Simulation summary

Calculations on a vacant Si site near the boundary between SiO2 and a Si(111) substrate (in Si, 7.8 Å from interface 2, site coordinated by 4 Si, EF at the Si VBM, chemical potential referenced to Si) with HSE (remark: one site in one model; a nearby site is lower; a lower state of another sort isn't counted; not checked against measurements) yield an E_f (q = 0) of 4.10 eV and an E_f (q = -1) of 4.90 eV.